KNiGa₄As₂ in R3̄m, No. 166, spin-orbit: if heavy
functional: DFT-r2SCAN
resistivity at 300 K of a square wire 8 nm wide in r2SCAN, with any correction for spin-orbit coupling: 28.1 μΩ cm

Li₄B₃C₅ in Pmm2, No. 25
functional: DFT-r2SCAN
net moment: 0.00 μB/atom

Mg3Cd5Sb8 in P1, (010) surface
functional: r2SCAN+rVV10
surface energy: 0.55 J/m2

(210) BaNiO₃ surface in Pn3̄, No. 201, spin polarization neglected
functional: DFT-r2SCAN
remark: may be polar
surface energy: 0.69 J/m2